Relaxed structures from a DFT study of the aqueous cleavage of the Si-O bond of Si(CH=CH2)(CH3)2-OSiH3 (a cluster model of a silylated oxide or low-k film) by HF; 3 further explicit waters

They can include metastable forms and fragments. Learned potentials proposed many of the starting structures.

The reactants' complex (4 C, 1 F, 19 H, 4 O and 2 Si atoms, singlet), relaxed in B3LYP-D4 in a continuum of water:
30
pbc="F F F"
C -0.157 1.771 -0.937
C 0.155 1.84 0.367
Si 1.004 0.49 1.327
C -0.096 -0.164 2.675
C 2.64 1.078 1.993
O 1.276 -0.773 0.25
Si 2.525 -1.3 -0.699
F -1.245 -1.833 -2.867
O -2.998 0.313 -2.772
O -2.933 0.039 -0.025
O -1.153 -1.941 -0.475
H -0.655 2.592 -1.466
H 0.068 0.882 -1.537
H -0.105 2.762 0.908
H -0.353 0.645 3.379
H 0.41 -0.963 3.24
H -1.034 -0.568 2.263
H 3.15 0.277 2.553
H 2.482 1.927 2.679
H 3.308 1.419 1.184
H 3.069 -0.181 -1.505
H 1.984 -2.35 -1.591
H 3.606 -1.862 0.147
H -1.175 -1.901 -1.83
H -2.412 -0.451 -2.957
H -3.836 0.1 -3.21
H -2.371 0.769 0.282
H -3.052 0.214 -0.991
H -1.819 -1.248 -0.206
H -0.285 -1.585 -0.179

The products' complex (4 C, 1 F, 19 H, 4 O and 2 Si atoms, singlet), relaxed in B3LYP-D4 in a continuum of water:
30
pbc="F F F"
C 0.065 2.282 -0.952
C 0.343 0.999 -0.667
Si 1.975 0.41 -0.007
C 2.709 -0.936 -1.048
C 3.147 1.797 0.36
O -2.118 -2.01 0.265
Si -1.245 -3.03 -0.701
F 1.629 -0.306 1.453
O -1.047 -0.706 2.297
O -3.409 0.297 -0.545
O -2.312 1.64 1.596
H 0.794 3.085 -0.788
H -0.903 2.589 -1.364
H -0.437 0.25 -0.86
H 3.621 -1.342 -0.579
H 1.992 -1.759 -1.193
H 2.981 -0.54 -2.04
H 3.439 2.307 -0.573
H 2.693 2.542 1.032
H 4.061 1.408 0.836
H -2.211 -3.941 -1.36
H -0.501 -2.279 -1.744
H -0.276 -3.812 0.107
H -1.46 0.177 2.125
H -1.669 -1.559 1.044
H -0.1 -0.578 2.108
H -3.024 -0.586 -0.33
H -4.369 0.173 -0.499
H -1.61 2.192 1.217
H -2.757 1.237 0.809

An intermediate (4 C, 1 F, 19 H, 4 O and 2 Si atoms, singlet), relaxed in B3LYP-D4 in a continuum of water:
30
pbc="F F F"
C 0.602 -1.674 -1.764
C -0.143 -1.51 -0.658
Si -0.985 0.095 -0.093
C -2.534 0.6 -1.037
C -0.591 1.075 1.478
O 0.18 1.114 -1.063
Si 0.134 2.247 -2.225
F -2.018 -1.093 1.053
O 2.139 -1.422 1.81
O 2.466 0.438 0.149
O -0.165 -2.012 2.623
H 0.86 -0.836 -2.419
H 0.984 -2.657 -2.064
H -0.348 -2.419 -0.08
H -2.407 0.411 -2.116
H -3.431 0.062 -0.7
H -2.719 1.681 -0.913
H -1.367 0.965 2.248
H 0.365 0.753 1.919
H -0.487 2.143 1.229
H -0.416 1.723 -3.507
H 1.518 2.728 -2.486
H -0.694 3.424 -1.838
H -0.302 -1.63 3.505
H 2.218 -0.632 1.113
H 2.488 -2.226 1.387
H 1.642 0.728 -0.341
H 2.787 1.228 0.61
H 1.148 -1.625 2.119
H -0.924 -1.678 2.061
